Formula	Space group	Functional	Result
C19H13BrO3S	P-1	r²SCAN+rVV10	electron mass (at 4° from b) 1.4 m_e; electron mass (at 6° from the normal to the bc plane) 3.4 m_e
Tl2UPu2S6	C2/m	r²SCAN+rVV10	electron mass (at 14° from the normal to the bc plane) 4.0 m_e; electron mass (along b) 4.7 m_e; electron mass (at 14° from c) 12 m_e
B2H8NaRb	P3m1	r2SCAN	electron mass (in the ab plane) 0.69 m_e; electron mass (along c) 1.1 m_e
C20H24Br2N8O6S2	P-1	r²SCAN+rVV10	electron mass (at 5° from a) 6.4 m_e
RaSiH6	R-3m	r2SCAN	electron mass (in the ab plane) 0.27 m_e; electron mass (along c) 0.57 m_e
CoLi7N4	P4_2/nmc	r2SCAN	electron mass (in the ab plane) 1.3 m_e; electron mass (along c) 11 m_e
RbAl2F7	P2/m	r2SCAN	electron mass (at 2° from [101]) 0.53 m_e; electron mass (along b) 0.56 m_e; electron mass (at 11° from [10−1]) 0.58 m_e
AcBrN2Pu	P2_1/m	r2SCAN	electron mass (along b) 6.8 m_e; electron mass (along c) 14 m_e
MgInF3	C2/m	r²SCAN+rVV10	electron mass (along b) 0.30 m_e; electron mass (normal to the bc plane) 1.9 m_e; electron mass (along c) 3.8 m_e
Cl2I2K2Sr	I4/mmm	r²SCAN+rVV10	electron mass (in the ab plane) 0.38 m_e; electron mass (along c) 0.41 m_e
BaCr2O4	Pmmn	r²SCAN+U	electron mass (along a) 0.61 m_e; electron mass (along c) 0.92 m_e; electron mass (along b) 1.9 m_e
BaCu2O8P2	P-1	r2SCAN	electron mass (at 10° from [110]) 8.3 m_e; electron mass (at 11° from [1−10]) 39 m_e
LaInTe2	R-3m	r²SCAN+rVV10	electron mass (in the ab plane) 0.51 m_e; electron mass (along c) 1.7 m_e
O4RhSb	Pnc2	r2SCAN	electron mass (along a) 0.76 m_e; electron mass (along b) 1.8 m_e; electron mass (along c) 2.8 m_e
BiInS2	P3m1	r²SCAN+rVV10	electron mass (in the ab plane) 0.43 m_e; electron mass (along c) 1.2 m_e
AsCuS4Sn	Imma	r2SCAN	electron mass (along a) 0.27 m_e; electron mass (along c) 0.40 m_e; electron mass (along b) 0.49 m_e
Ra3S6Sc2	I4/mmm	r²SCAN+rVV10	electron mass (in the ab plane) 0.67 m_e
F5OV2	C2	r²SCAN+U	electron mass (at 7° from the normal to the bc plane) 12 m_e; electron mass (at 7° from c) 19 m_e; electron mass (along b) 20 m_e
Na2Sr3NpS6	C2/m	r²SCAN+rVV10	electron mass (at 3° from the normal to the ab plane) 6.2 m_e; electron mass (along b) 9.9 m_e
Cs2LaS4Tb	P2/m	r²SCAN+rVV10	electron mass (along b) 0.49 m_e; electron mass (at 2° from the normal to the bc plane) 0.54 m_e; electron mass (at 2° from c) 0.61 m_e
H3KNO3P	P2_1/c	r2SCAN	electron mass (along b) 0.52 m_e; electron mass (along c) 0.59 m_e; electron mass (normal to the bc plane) 0.60 m_e
rhombohedral AgBiSe2	R-3m	r2SCAN	electron mass (in the ab plane) 0.14 m_e; electron mass (along c) 0.58 m_e
KNi4O12P3	Pnnm	r²SCAN+U	electron mass (along c) 9.3 m_e; electron mass (along a) 13 m_e
Br4K2Pb	Cmmm	r²SCAN+rVV10	electron mass (along c) 0.31 m_e; electron mass (along a) 2.7 m_e; electron mass (along b) 5.0 m_e
RbTlNiBr4	P21/m	r²SCAN+U+rVV10	electron mass (at 6° from [101]) 12 m_e; electron mass (along b) 20 m_e
Au3AsS3	R3c	r2SCAN	electron mass (in the ab plane) 0.46 m_e; electron mass (along c) 0.34 m_e
Ag4PbP10	R3m	r2SCAN	electron mass (in the ab plane) 0.21 m_e; electron mass (along c) 0.39 m_e
F8SnZn3	Cm	r2SCAN	electron mass (at 14° from the normal to the bc plane) 0.62 m_e; electron mass (along b) 0.84 m_e; electron mass (at 14° from c) 4.6 m_e
I6PdTc	C2/m	r²SCAN+rVV10	electron mass (along [101]) 0.59 m_e; electron mass (along b) 1.3 m_e; electron mass (at 2° from [10−1]) 11 m_e
C6H4Cl2O2S	P2_1/c	r²SCAN+rVV10	electron mass (along b) 1.3 m_e; electron mass (at 36° from [101]) 1.9 m_e; electron mass (at 25° from [10−1]) 3.6 m_e
AlCa2InO5	Cmc2_1	r2SCAN	electron mass (along a) 0.35 m_e; electron mass (along b) 0.41 m_e; electron mass (along c) 0.42 m_e
P3SbSn2Zn2	C2	r²SCAN+rVV10	electron mass (at 20° from a) 0.087 m_e; electron mass (along b) 0.10 m_e; electron mass (at 20° from the normal to the ab plane) 0.12 m_e